Cu5NiSn2 in Pmm2, -1.6% [010] uniaxial strain; PBE; longest Sn bond length in the first coordination shell: 2.817 Å; average transverse strain: 0.518 %
AuInSn3 in Cc, -1% [001] uniaxial strain; r2SCAN; longest Sn bond length in the first coordination shell: 3.066 Å; average transverse strain: 0.406 %
PdSn4 in Ccce, -0.5% [001] uniaxial strain; r2SCAN; longest Sn bond length in the first coordination shell: 2.808 Å; average transverse strain: 0.151 %
SnSi2O6 in C2, -1% uniaxial strain along [100]; PBE; longest Sn bond length in the first coordination shell: 1.953 Å; average transverse strain: 0.253 %
ZnSnCTe in I212121, ε_biax = -1% in the (001) plane; PBE; longest Sn bond length in the first coordination shell: 2.216 Å; (001) out-of-plane strain: 0.878 %
Ag3Cu3Sn2 in Pm, +0.8% uniaxial strain along [001]; PBEsol; longest Sn bond length in the first coordination shell: 3.049 Å; average transverse strain: -0.310 %
ordered Sn0.4Ge0.6Se in C2/m, ε_biax = +2% in the (001) plane; PBEsol; longest Sn bond length in the first coordination shell: 2.994 Å; (001) out-of-plane strain: -1.376 %
InGaSnO5 in P2/m, ε_biax = -3% in the (001) plane; PBE; longest Sn bond length in the first coordination shell: 2.169 Å; (001) out-of-plane strain: 3.082 %